| crystal | symmetry | case | method | result |
|---|---|---|---|---|
| kesterite Cu2ZnSnSe4 | I-4 | Na on the Cu site (site 2 of 2), 1-in-10 replacement | hybrid DFT (HSE06) | substitution energy -1.03 eV |
| Ca4IrCu | C2/c | (001) surface plane, 8.0 Å thick layer | r²SCAN+D3(BJ)-ATM+SOC | density of states within about 0.2 eV of the Fermi level 0.726 states/eV per atom |